Calculations on Ge incorporated on the Zn sublattice in ordered Mg0.5Zn0.5Se (P-4m2, #115) (ordered alloy) with HSE06 yield a shortest Ge–Se separation, defect charge +1 of 2.52 Å and a magnitude of the Ge displacement from its lattice site for defect charge +1 of 0.00 Å.